First-principles data

Compound, Functional, Remark, Result
"tetragonal InGaAs2(100) [zincblende (110)]/tetragonal AlInP2(112) [zincblende (110)], lattice match 4", r2SCAN+rVV10, -, work of separation 1.74 J/m²; shortest distance across 2.37 Å; interface dipole 0.11 eV
hexagonal Pm(0001)/hexagonal NiSb(10-10), r2SCAN+rVV10, -, work of separation 2.42 J/m²; shortest distance across 2.81 Å; contact potential -1.37 eV
cubic Pb(100)/orthorhombic Pd2B(010), r2SCAN+rVV10, -, work of separation 1.85 J/m²; shortest distance across 2.68 Å; contact potential -0.79 eV
Fddd TiGe2(111) on I-42m Ag2ZnSnS4(110), r2SCAN+rVV10, this method failed a lab check: work of separation, work of separation 0.76 J/m²
tetragonal CsAuCl3(001)/orthorhombic GeAsSe(001), r2SCAN+rVV10, -, work of separation 0.18 J/m²; shortest distance across 3.47 Å; interface dipole -0.35 eV
Au(111) on Ca-ended orthorhombic perovskite-type CaZrO3(010), r2SCAN+rVV10, this method failed a lab check: a work of adhesion's change between two substrates, work of separation 0.89 J/m²; work of adhesion (at most twice the metal's surface energy) 0.89 J/m²; contact angle 106 degrees
cubic NiAl(111)/cubic Ir(111), r2SCAN+rVV10, -, work of separation 4.20 J/m²; shortest distance across 2.35 Å; contact potential -1.36 eV
CuZn(110) on TiSi2(010) (C49 type), r2SCAN+rVV10, -, work of separation 2.79 J/m²; work of adhesion (at most twice the metal's surface energy) 2.79 J/m²; contact angle 43 degrees; spacing 1.66 Å